Calculated properties

According to LAK on r²SCAN geometries, a Ga atom (bonded to 4 O; 3.97 Å from the defect) at interstitial H (charge +1; as a hydroxyl; nearest metals Ga at 2.4 Å, Zn at 2.5 Å, Ga at 3.2 Å, In at 3.3 Å and In at 3.6 Å) in amorphous In-Ga-Zn oxide (In:Ga:Zn = 1:1:2) (remark: such values missed their lab check; a learned potential made the glass) has a quadrupole coupling C_Q of ⁷¹Ga of 6.4 MHz.